## PrPa2O6 (No. 164)
r²SCAN results
remark: 4f moments left out; the magnetic order is undecided
largest atomic magnetic moment: 0.38 Bohr magnetons
Js: 0.09 T
Fermi-level spin polarization magnitude: 100 %
FM stabilisation energy against the most favourable competing order: 0.0 meV per magnetic atom